| Formula | Symmetry | Method | Shortest bond length from O to its first coordination sphere [angstrom] | Largest O–ligand distance in the first coordination shell [angstrom] |
|---|---|---|---|---|
| Hg2IO | No. 15 | PBE+D3(BJ) | 2.140 | 2.168 |
| Ca4O8PbSn | No. 10 | r²SCAN | 2.028 | 2.536 |
| ordered Zr0.5Ti0.5O2 | No. 12 | GGA-PBEsol | 1.758 | 2.203 |
| O9Pb3TiZr2 | No. 6 | GGA-PBEsol | 1.776 | 2.244 |
| ordered Sn0.25Ge0.25Si0.5O2 | No. 6 | GGA-PBE | 1.806 | 2.111 |
| O6Si2Sn | No. 5 | GGA-PBEsol | 1.631 | 1.648 |
| B2Na4O5 | No. 15 | GGA-PBE | 1.370 | 1.450 |
| Ti3VO6 | Pm | GGA-PBEsol | 1.917 | 2.147 |